Al₃GaO₆ (R3) by DFT-PBE => net magnetic moment μ 0.00 μ_B/atom
potassium calcium fluoride (R3c) by r2SCAN0 => net magnetic moment μ 0.00 μ_B/atom
Ac₃EuO₄Se₂ (P3m1) by DFT (r2SCAN) (remark: the magnetic order is undecided) => net magnetic moment μ 0.60 μ_B/atom
Ru₂EuP₂ (I4/mmm) by DFT (r2SCAN) => net magnetic moment μ 1.37 μ_B/atom
Cs2PtHg (Fm-3m) by r2SCAN+rVV10 => net magnetic moment μ 0.00 μ_B/atom
Cs2Cd3Pb (Pmma) by DFT (r2SCAN) => net magnetic moment μ 0.00 μ_B/atom
ZnIn2S4 (R-3m) by DFT-PBE => net magnetic moment μ 0.00 μ_B/atom
wolframite-type MgWO4 (P2/c) by DFT-PBE => net magnetic moment μ 0.00 μ_B/atom